DFT results

Q: What does r2SCAN + spin-orbit coupling give for LaZn3As3 (space group Ama2)?
A: The valence spin splitting is 3 meV, the valence spin splitting coefficient α is 0.13 eV Å and the conduction spin splitting is 0.00 meV.

Task: estimate the r²SCAN result for CuEuFSe (space group P4/nmm).
Answer: electron mass (in the ab plane) 0.23 m_e and electron mass (along c) 0.38 m_e

Task: estimate the r2SCAN+U result for Cs2F6MnNa (space group I4/mmm).
Answer: electron density of states mass 6.2 m_e, effective density of conduction states at 300 K 3.9e+20 per cm³, distance to the conduction bottom of the other spin 2.15 eV, hole mass 12 m_e, hole density of states mass 7.0 m_e and effective density of valence states at 300 K 4.7e+20 per cm³

Task: estimate the r2SCAN + spin-orbit coupling result for ClHgInSe (space group P3m1).
Answer: valence spin splitting 8 meV, conduction spin splitting 8 meV and conduction spin splitting coefficient α 0.38 eV Å